First-principles data

CdZnGe2P4 (I-4, no. 82), temperature: 600, bands: hse06, doping: 20 / Boltzmann transport at a constant relaxation time (r2SCAN's bands fitted to HSE06's, with spin-orbit coupling) / Seebeck coefficient with 10²⁰ holes per cm³ at 600 K from the bands alone 235 μV/K / conductivity mass with 10²⁰ holes per cm³ at 600 K 0.52 mₑ / complexity factor with 10²⁰ holes per cm³ at 600 K 4.4 / peak power factor with holes at 600 K for 10 fs 41.9 μW/(cm K²) / peak power factor with holes at 600 K for 10 fs along the best axis 44.2 μW/(cm K²) / ratio of the best axis's peak power factor with holes at 600 K to the worst axis's at that doping 1.1